Simulation summary

* C20H26Cl4F2N8P4 (space group P-1): r2SCAN+rVV10 electrons per atom (filled shells, N 2p) 4.0, band centre from the valence band top (filled shells, N 2p) -3.79 eV, electrons per atom (filled shells, Cl 3p) 5.3, band centre from the valence band top (filled shells, Cl 3p) -3.60 eV, electrons per atom (filled shells, F 2p) 5.2, band centre from the valence band top (filled shells, F 2p) -5.99 eV
* Ni15SnGe4 (space group P4/mmm): DFT (r2SCAN) electrons per atom (filled shells, Ge 4s) 1.5, band centre from the Fermi level (filled shells, Ge 4s) -9.79 eV, electrons per atom (filled shells, Ge 4p) 3.0, band centre from the Fermi level (filled shells, Ge 4p) -4.94 eV